WTiMo2S8 in Pmm2 was studied in r²SCAN+D3(BJ)-ATM+SOC, where its DOS within ~0.4 eV of E_F equals 0.274 states/eV per atom.

Within r²SCAN+SOC, K3Pt2O4 in No. 63 is found to have a DOS within ~0.4 eV of E_F of 0.390 states/eV per atom.